1. gaseous BH2F, name: fluoroborane: G0W0@ωB97X-D3(BJ)//ωB97X-D3(BJ) (remark: not checked against measurements) binding energy of occupied level 6 counted down from the HOMO, degenerate levels counted once 38.2 eV